- Pb2Ge2STe3 [R3m]: HLE17 calculated smallest valence-to-conduction band gap at the same k-point 1.359 eV
- CuCoS2 [P21/m]: PET-OMat-S (machine-learned potential) Debye temperature derived from elastic moduli 361.8 K
- Ag2Pd2Al3 [Imm2]: GGA-PBEsol mean density of states in a window of roughly ±0.4 eV centred on EF 0.313 states/eV per atom, maximum zone-centre phonon frequency ω_max of the modelled cell 315.6 1/cm
- TiSiO4 (titanium orthosilicate) [#65]: vdW-DF3-opt1 effective mass of electrons 0.84 m_e
- TiCu2 intermetallic [#227]: SOGGA11 lowest optical phonon frequency at Γ (imaginary shown as negative) 97.99 1/cm
- B2PAs [#115]: r²SCAN mean atomic volume 12.6 Å^3/atom
- CuS (copper monosulfide) [#216]: GGA-PBEsol mean density of states in a window of roughly ±0.4 eV centred on EF 0.739 states/eV per atom, maximum zone-centre phonon frequency ω_max of the modelled cell 315.3 1/cm
- NbCo2Zn intermetallic [#225], +2.4% biaxial strain in the (001) plane, other dimensions held: optB88-vdW net magnetization 0.25 μ_B/atom